Simulation summary

| Formula | Case | Method | Remark | Result |
|---|---|---|---|---|
| reaction of [TaO(OH)3(H2O)2] with C2H6O2 in water to give [Ta(C2H4O2)(OH)3(H2O)] and 2 H2O | ligand, in any protonation state: ethylene glycol | DLPNO-CCSD(T)/CBS//B3LYP-D4 plus ωB97M-V/SMD solvation with no outer waters | not checked against measurements, and ωB97M-V/SMD's mean absolute error on binding constants is 8.1 log units | decimal logarithm of the equilibrium constant K at 25 °C 1.8 |
| exchange reaction H4SiO4 + [NbO(OH)4(H2O)]⁻ ⇌ H2O + [NbO(H3SiO4)(OH)3(H2O)]⁻ in aq. solution | ligand, in any protonation state: silicate | ωB97M-V/SMD//B3LYP-D4 with 12 explicit outer waters plus a DLPNO-CCSD(T) correction found without them | not checked against measurements, and ωB97M-V/SMD's mean absolute error on binding constants is 1.8 log units | decimal logarithm of the equilibrium constant K at 25 °C 2.1 |
| conversion of [MoO4]²⁻ and H4SiO4 to [MoO3(H2SiO4)]²⁻ and H2O in the aqueous phase | ligand, in any protonation state: silicate | r2SCAN-D4/SMD//B3LYP-D4 with no outer waters | not checked against measurements, and ωB97M-V/SMD's mean absolute error on binding constants is 8.1 log units | decimal logarithm of the equilibrium constant K at 25 °C -3.8 |
| aqueous-phase association [Zr(C2H4NO2)(OH)3(H2O)] + C2H5NO2 ⇌ [Zr(C2H4NO2)2(OH)2(H2O)2] | ligand, in any protonation state: glycinate | ωB97M-V/SMD//B3LYP-D4 with 12 explicit outer waters | not checked against measurements, and ωB97M-V/SMD's mean absolute error on binding constants is 1.8 log units | decimal logarithm of the equilibrium constant K at 25 °C 5.2; ΔrG° at 25 °C -29.6 kJ/mol |
| the aqueous equilibrium [Sb(OH)3] + NH3 ⇌ [Sb(NH3)(OH)3] | - | PBE0-D3(BJ)/SMD//B3LYP-D4 with 12 explicit outer waters | not checked against measurements, and ωB97M-V/SMD's mean absolute error on binding constants is 1.8 log units | decimal logarithm of the equilibrium constant K at 25 °C -0.2 |
| conversion of [MoO3F2(H2O)]²⁻ and HF to [MoO2F3(OH)]²⁻ and H2O in the aqueous phase | - | ωB97M-V/C-PCM//B3LYP-D4 with no outer waters | not checked against measurements, and ωB97M-V/SMD's mean absolute error on binding constants is 8.1 log units | decimal logarithm of the equilibrium constant K at 25 °C 10.3 |
| the aqueous equilibrium [B(OH)4]⁻ + H4SiO4 ⇌ [B(H3SiO4)(OH)3]⁻ + H2O | ligand, in any protonation state: silicate | r2SCAN-D4/SMD//B3LYP-D4 with 12 explicit outer waters | not checked against measurements, and ωB97M-V/SMD's mean absolute error on binding constants is 1.8 log units | decimal logarithm of the equilibrium constant K at 25 °C 0.3 |
| the aqueous equilibrium [Sn(HO2)2(OH)4]²⁻ + H2O2 ⇌ [Sn(HO2)3(OH)3]²⁻ + H2O | ligand, in any protonation state: peroxide | ωB97M-V/C-PCM//B3LYP-D4 with no outer waters | not checked against measurements, and ωB97M-V/SMD's mean absolute error on binding constants is 8.1 log units | decimal logarithm of the equilibrium constant K at 25 °C 1.4 |
| [Ti(OH)4(H2O)2](aq) + H⁺(aq) + Cl⁻(aq) = [TiCl(OH)3(H2O)2](aq) + H2O | - | ωB97M-V/SMD//B3LYP-D4 with no outer waters and a literature proton hydration energy | not checked against measurements, and ωB97M-V/SMD's mean absolute error on binding constants is 8.1 log units | decimal logarithm of the equilibrium constant K at 25 °C 8.3; ΔrG° at 25 °C -47.4 kJ/mol |
| aqueous equilibrium [NbO(OH)4(H2O)]⁻ + C6H8O7 ⇌ [Nb(C6H5O7)(OH)3]⁻ + 3 H2O | ligand, in any protonation state: citrate | ωB97M-V/C-PCM//B3LYP-D4 with no outer waters | not checked against measurements, and ωB97M-V/SMD's mean absolute error on binding constants is 8.1 log units | decimal logarithm of the equilibrium constant K at 25 °C 19.0 |
| exchange reaction HF + [WOF4(OH)]⁻ ⇌ H2O + [WOF5]⁻ in aq. solution | - | ωB97M-V/SMD//B3LYP-D4 with no outer waters | not checked against measurements, and ωB97M-V/SMD's mean absolute error on binding constants is 8.1 log units | decimal logarithm of the equilibrium constant K at 25 °C 3.3; ΔrG° at 25 °C -18.7 kJ/mol |
| the aqueous equilibrium [Sb(OH)3] + NH2OH ⇌ [Sb(NH2OH)(OH)3] | ligand, in any protonation state: hydroxylamine | PBE0-D3(BJ)/SMD//B3LYP-D4 with 12 explicit outer waters | not checked against measurements, and ωB97M-V/SMD's mean absolute error on binding constants is 1.8 log units | decimal logarithm of the equilibrium constant K at 25 °C 1.4 |
| the aqueous equilibrium [TiO(OH)4]²⁻ + C2H5NO2 ⇌ [TiO(C2H4NO2)(OH)3(H2O)]²⁻ | ligand, in any protonation state: glycinate | r2SCAN-D4/SMD//B3LYP-D4 with 12 explicit outer waters | not checked against measurements, and ωB97M-V/SMD's mean absolute error on binding constants is 1.8 log units | decimal logarithm of the equilibrium constant K at 25 °C -0.3 |
| Cl⁻ substitution at [TiOCl2(OH)2]²⁻ in water (consuming H⁺ and giving [TiOCl3(OH)]²⁻ + H2O) | - | r2SCAN-D4/SMD//B3LYP-D4 with no outer waters and a literature proton hydration energy | not checked against measurements, and ωB97M-V/SMD's mean absolute error on binding constants is 8.1 log units | decimal logarithm of the equilibrium constant K at 25 °C 10.6 |
| the aqueous equilibrium [MoO(O2)2(OH)]⁻ + H2O2 ⇌ [MoO(HO2)(O2)2(H2O)]⁻ | ligand, in any protonation state: peroxide | ωB97M-V/SMD//B3LYP-D4 with no outer waters | not checked against measurements, and ωB97M-V/SMD's mean absolute error on binding constants is 8.1 log units | decimal logarithm of the equilibrium constant K at 25 °C -1.2; ΔrG° at 25 °C 6.7 kJ/mol |
| the aqueous equilibrium [TaO(OH)3(H2O)2] + C3H7NO2 ⇌ [TaO(C3H7NO2)(OH)3(H2O)] + H2O | ligand, in any protonation state: L-alaninate | PBE0-D3(BJ)/SMD//B3LYP-D4 with 12 explicit outer waters | not checked against measurements, and ωB97M-V/SMD's mean absolute error on binding constants is 1.8 log units | decimal logarithm of the equilibrium constant K at 25 °C 1.0 |
| conversion of [SnF3(OH)3]²⁻ and HF to [SnF4(OH)2]²⁻ and H2O in the aqueous phase | - | ωB97M-V/SMD//B3LYP-D4 with 12 explicit outer waters | not checked against measurements, and ωB97M-V/SMD's mean absolute error on binding constants is 1.8 log units | decimal logarithm of the equilibrium constant K at 25 °C 5.7; ΔrG° at 25 °C -32.7 kJ/mol |
| exchange reaction C3H4O4 + [SiO(OH)3]⁻ ⇌ H2O + [Si(C3H2O4)(OH)3]⁻ in aq. solution | ligand, in any protonation state: malonate | PBE0-D3(BJ)/SMD//B3LYP-D4 with 12 explicit outer waters | not checked against measurements, and ωB97M-V/SMD's mean absolute error on binding constants is 1.8 log units | decimal logarithm of the equilibrium constant K at 25 °C 0.9 |
| aqueous equilibrium [NbO(O2)(OH)2(H2O)2]⁻ + H2O2 ⇌ [NbO(O2)2(H2O)2]⁻ + 2 H2O | ligand, in any protonation state: peroxide | r2SCAN-D4/SMD//B3LYP-D4 with no outer waters | not checked against measurements, and ωB97M-V/SMD's mean absolute error on binding constants is 8.1 log units | decimal logarithm of the equilibrium constant K at 25 °C 5.8 |
| aqueous ligand substitution [SnF3(OH)(H2O)2] + HF → [SnF4(H2O)2] + H2O | - | LC-ωPBE-D3(BJ)/SMD//B3LYP-D4 with no outer waters | not checked against measurements, and ωB97M-V/SMD's mean absolute error on binding constants is 8.1 log units | decimal logarithm of the equilibrium constant K at 25 °C 6.2 |
| [HfCl2(OH)2(H2O)2](aq) + H⁺(aq) + Cl⁻(aq) = [HfCl3(OH)(H2O)2](aq) + H2O | - | ωB97M-V/SMD//B3LYP-D4 with no outer waters and a literature proton hydration energy | not checked against measurements, and ωB97M-V/SMD's mean absolute error on binding constants is 8.1 log units | decimal logarithm of the equilibrium constant K at 25 °C 3.9; ΔrG° at 25 °C -22.0 kJ/mol |
| conversion of [GeF5(OH)]²⁻ and HF to [GeF6]²⁻ and H2O in the aqueous phase | - | PBE0-D3(BJ)/SMD//B3LYP-D4 with no outer waters | not checked against measurements, and ωB97M-V/SMD's mean absolute error on binding constants is 8.1 log units | decimal logarithm of the equilibrium constant K at 25 °C 8.4 |
| the aqueous equilibrium [Ti(OH)4(H2O)2] + C6H8O7 ⇌ [Ti(C6H5O7)(OH)(H2O)2] + 3 H2O | ligand, in any protonation state: citrate | PBE0-D3(BJ)/SMD//B3LYP-D4 with 12 explicit outer waters | not checked against measurements, and ωB97M-V/SMD's mean absolute error on binding constants is 1.8 log units | decimal logarithm of the equilibrium constant K at 25 °C 15.1 |
| the aqueous equilibrium [TaO(OH)3(H2O)2] + C2H5NO2 ⇌ [Ta(C2H4NO2)(OH)4] + 2 H2O | ligand, in any protonation state: acetohydroxamate | ωB97M-V/SMD//B3LYP-D4 with 12 explicit outer waters plus a DLPNO-CCSD(T) correction found without them | not checked against measurements, and ωB97M-V/SMD's mean absolute error on binding constants is 1.8 log units | decimal logarithm of the equilibrium constant K at 25 °C 3.0 |